[r2SCAN with independent particles and G0W0's gap, at long wavelengths] CrVO4-type indium phosphate: zero-frequency birefringence at the independent-particle level = 0.044, static refractive index in the independent-particle approximation = 1.66; vs observed: refractive index 1.608 (orthorhombic, least principal value)
[PBEsol, harmonic] NaY2AgS4 [P2/m], element: Ag: softest optical mode frequency at q = 0 in GGA-PBEsol (negative if unstable) = -22 cm-1, PBEsol maximum zone-center phonon frequency without the nonanalytic term = 283 cm-1, minimum phonon wavenumber over wave vectors that double the unit cell (DFT-PBEsol, negative when imaginary) = -27 cm-1, largest imaginary phonon frequency from PBEsol (shown as negative, 0 if none) = -27 cm-1, maximum phonon frequency (PBEsol) = 315 cm-1
[r2SCAN] BaYIO6 [P312]: magnetic moment = 0.0 μB per atom
[PBEsol, harmonic] K3PdC2 [P-31m]: softest optical mode frequency at q = 0 in GGA-PBEsol (negative if unstable) = 32 cm-1, PBEsol maximum zone-center phonon frequency without the nonanalytic term = 1796 cm-1, minimum phonon wavenumber over wave vectors that double the unit cell (DFT-PBEsol, negative when imaginary) = 14 cm-1, largest imaginary phonon frequency from PBEsol (shown as negative, 0 if none) = 0 cm-1, maximum phonon frequency (PBEsol) = 1796 cm-1, average phonon frequency (PBEsol) = 265 cm-1